When V<sub>3</sub>P<sub>6</sub>O<sub>20</sub> (C222<sub>1</sub>) is calculated with HSE06, the calculated VBM–CBM gap is 1.98 eV.